Formula & Space group & Case & Functional & Remark & avg. Fermi velocity v$_F$ [10⁵ m/s] \\
\hline
L1₂-ordered Pt$_3$Ag & - & +2.25% uniaxial strain along [111] & M11-L & - & 4.440 \\
Ga$_2$PAs & P4/mmm, #123 & on the lattice of In2PAs & r²SCAN & - & 6.620 \\
VPd$_3$ & Pm-3m, #221 & +1% biaxial strain in the (001) plane, other dimensions held & r2SCAN-L & doubtful & 2.525 \\
Nb3Al & P4/mmm & - & LDA & doubtful & 3.449 \\